Simulation summary

[PET-MAD (a learned potential, unrelaxed)] As for Ge in plane 1 (site 3, with 1 Ti, 2 Ge and 2 Si as neighbours) at a contact of amorphous Ti0.50(Si,Ge)0.50 on Si0.5Ge0.5, sample 17: segregation energy from the bulk = -0.258 eV
[r2SCAN (VASP, relaxed)] Si₀.₅Ge₀.₅ contacted by amorphous Ti₀.₅₀(Si,Ge)0.50 (wide sample 3) with the Si atom at site 3 of plane 5 (first neighbours: 1 Ge, 3 Si) replaced by Ga: segregation energy from the bulk = -0.101 eV, shift of the electron barrier = 0.333 eV, volume added by the dopant = 1.55 Å³